First-principles data

compound & space group & system & method & remark & result \\
\hline
Ag2HgSnSe3S & Cm & Se vacancy, site 2a at 0.65 0 0.22, in the growth that favours it most & r2SCAN+rVV10 with HSE06 band edges & further charges may be stable & defect formation energy E^f for a mid-gap Fermi level 1.39 eV \\
ZnGaAsS & R3m & S vacancy, in the growth that favours it most & r2SCAN with HSE06 band edges & further charges may be stable & formation energy (charge +2, Fermi level at VBM) 0.85 eV; formation energy (charge +1, Fermi level at VBM) 1.48 eV; formation energy (charge 0, Fermi level at VBM) 1.69 eV; formation energy (charge -1, Fermi level at VBM) 3.29 eV; formation energy (charge -2, Fermi level at VBM) 4.74 eV; formation energy (charge -3, Fermi level at VBM) 7.14 eV \\
rhombohedral perovskite LaAlO₃ & - & pair made of an Al vacancy defect and an interstitial H atom & r2SCAN meta-GGA & at or just beyond a band edge in HSE06 & E(2−/4−) - E_VBM 4.68 eV \\
ZnO & - & Sb migration by the interstitial mechanism, wurtzite, charge +3 & RPA+ on r2SCAN's orbitals & In r2SCAN a form with the displaced host atom further from the guest, or the host further rearranged, lies up to 0.3 eV below the lowest compact form; this method missed its lab check & Em in the (0 0 1) plane 1.06 eV \\
HgCdTe2 & R3m & (01-18) surface, ending in HgTe (out of HgCdTe2) over HgCdTe2, from the bulk band edges & r2SCAN+rVV10 & - & IP 5.32 eV \\
NbVF₆ & P1̄ & (101) surface plane, top layer a half layer of F, then F & r2SCAN+U & - & calculated surface bandgap Eg 0.35 eV \\
ordered Cd₀.₅Zn₀.₅Se & Pmn2₁ & interstitial H atom & r2SCAN+rVV10 with HSE06 band edges & - & E(1+/1−) - E_VBM 1.32 eV; E_CBM - E(1+/1−) 0.52 eV \\
Bi₇Nb₃O₁₈ & P1 & interstitial H atom & HSE06 hybrid DFT & further charges may be stable & E(1+/1−) - E_VBM 2.89 eV; E_CBM - E(1+/1−) 0.37 eV \\
ordered W₀.₅Mo₀.₅Se₂ & P6̄m2 & Se antisite on the W site & DD-RSH-CAM & further charges may be stable & E(0/1−) - E_VBM 0.97 eV; E_CBM - E(0/1−) 0.44 eV \\
ZnCN₂ & I4̄2d & Cr incorporated on the Zn sublattice & r2SCAN with HSE06 band edges & - & spectral width of the emission at T = 300 K (e⁻ capture, initial q = +1) 0.65 eV \\
Ge4Se3S & Pmn21 & (100) surface, ending in Ge2Se2 over Ge2SeS, from the bulk band edges & HSE06 hybrid DFT & - & EA 3.58 eV \\
Ta2O3(SeO4)2 & R-3m & (0001) surface, ending in O over Se & r2SCAN+rVV10 & - & Δz of surface O (positive away from the slab center) 0.01 Å \\
CaCuSb & P6₃/mmc & Ca antisite on the Cu site & r2SCAN with HSE06 band edges & - & E(1+/0) - E_VBM 0.28 eV; E_CBM - E(1+/0) 0.01 eV \\
GaVO₄ & Cmcm & F incorporated on the O sublattice, 8f (0, 0.24, 0.03) & HSE06 hybrid DFT & - & E(1+/0) - E_VBM 2.58 eV; E_CBM - E(1+/0) 2.18 eV \\
MgO & - & migration of the Cu interstitial, q=+1 & RPA+ on HSE06's orbitals & this method missed its lab check & barrier to long-range migration in 3D 0.30 eV \\
La₃FeInS₇ & P6₃ & (101̄0) surface plane, top layer a half layer of Fe, then S, S, S, La, LaS, InS, La, S, S, S, S, La, InS, LaS, La, S, S, S, 2 Fe and S & r2SCAN meta-GGA & - & scalar surface stress ½ Tr f (positive if tensile) -0.4 N/m \\
ordered Ga₀.₅Al₀.₅N & Pmc2₁ & N antisite on the Ga site & r2SCAN with HSE06 band edges & - & zero-phonon line (ZPL) for hole capture at q = 0 2.22 eV; relaxation energy E_rel (hole capture, initial charge 0) 0.83 eV; average phonon energy ⟨ħω⟩ for hole trapping at a defect of charge 0 54 meV; classical hole capture barrier from the configuration coordinate diagram (initial charge 0) 0.57 eV; emission peak energy for radiative hole capture in charge state 0 1.38 eV; photoluminescence linewidth at 300 K for recombination of a valence-band hole with the defect in charge state 0 0.57 eV \\
lacunar spinel GaV₄S₈ & F4̄3m & (110) surface plane, top layer S, then S and V & r2SCAN meta-GGA & - & workfunction 5.31 eV \\
diamond cubic Si & Fd-3m & interstitial H next to interstitial H & HSE06 hybrid DFT & - & defect magnetic moment μ in the q = 0 state 0 μB \\
Be2Sn2As3P & C2 & P vacancy & r2SCAN with HSE06 band edges & - & photoluminescence linewidth at 300 K for recombination of a valence-band hole with the defect in charge state -1 0.23 eV \\
Ca₃BN₃ & P4/mmm & interstitial H atom, at the chemical potential limit most favorable to the defect & r2SCAN with HSE06 band edges & further charges may be stable & formation energy (charge +1, Fermi level at VBM) -0.45 eV; formation energy (charge -1, Fermi level at VBM) 1.91 eV; formation energy (charge -2, Fermi level at VBM) 3.90 eV; formation energy (charge -3, Fermi level at VBM) 5.45 eV \\
AuTeI & P2₁/c & - & r2SCAN+rVV10 & - & monolayer EA 4.83 eV; layer thickness between outermost atomic planes 4.68 Å; interlayer spacing in the crystal 7.02 Å; shortest interlayer contact 3.64 Å \\
FeSbO₂F₂ & C2/c & (301) surface plane, top layer FeSbO₂F₂, then FeSbO₂F₂ & r2SCAN+U & - & scalar surface stress ½ Tr f (positive if tensile) 0.0 N/m \\
orthorhombic KCdF₃ & - & (100) surface plane, top layer 2 F, then K, from the bulk band edges & HSE06 hybrid DFT & - & IP 8.69 eV \\
VₓMn₁₋ₓO₂ (x = 0.5) & Pnma & random mixed crystal & r2SCAN+U & - & average nearest-neighbor distance d(V–O) 1.93 Å; average nearest-neighbor distance d(Mn–O) 1.91 Å \\
BiScS₃ & P2₁/m & Mg incorporated on the Sc sublattice, at the chemical potential limit most favorable to the defect & r2SCAN+rVV10 with HSE06 band edges & - & formation energy (charge +1, Fermi level at VBM) 1.43 eV; formation energy (charge 0, Fermi level at VBM) 1.09 eV; formation energy (charge -1, Fermi level at VBM) 1.10 eV \\
Y₂SiO₅ & P2₁/c & Zr incorporated on the Y sublattice, 4e position (0.03, 0.13, 0.23), grown under conditions most conducive to this defect & r2SCAN with HSE06 band edges & - & formation energy (charge +1, Fermi level at VBM) -3.56 eV; formation energy (charge 0, Fermi level at VBM) 1.64 eV; formation energy (charge -1, Fermi level at VBM) 7.34 eV \\
ordered Mg₀.₅Zn₀.₅Se & P4̄m2 & Al incorporated on the Zn sublattice, at the chemical potential limit most favorable to the defect & r2SCAN+rVV10 with HSE06 band edges & further charges may be stable & defect formation energy E^f for a mid-gap Fermi level -0.41 eV \\
Cu2BeSiTe4 & I-42m & Sm on Cu's site, in the growth that favours it most & r2SCAN+rVV10 with HSE06 band edges & further charges may be stable & defect formation energy E^f for a mid-gap Fermi level 3.25 eV \\
RuSe2 & C2/m & - & r2SCAN+rVV10 & - & energy per unit area required to peel a layer from the bulk 24.2 meV/Å^2; E_exfoliation 83 meV/atom; depth of the monolayer valence band maximum below the vacuum level 5.41 eV; monolayer EA 4.43 eV \\
β-Sr2SiO4 & P21/c & (001) surface, ending in Sr over O, from the bulk band edges & r2SCAN meta-GGA & - & EA -0.95 eV \\
GaN & - & migration of the H interstitial, q=+1 & RPA+ on r2SCAN's orbitals & this method missed its lab check & Em in the (0 0 1) plane 1.02 eV \\